formula; space group; system; method; remark; result
F6NiZr; Fm-3m, cubic; biaxial ε_∥ = -0.75%, (001) plane; PBE0-1/3; without LO-TO splitting; highest optical phonon frequency at Γ 692 cm-1
Mo8FeW; P-1; -; DFT (r2SCAN); not the ground state; "D(E) averaged from about 0.2 eV below to about 0.2 eV above E_F 0.593 states/eV per atom; spin polarisation near the Fermi level 10.20 %; maximum local spin moment 2.929 μ_B"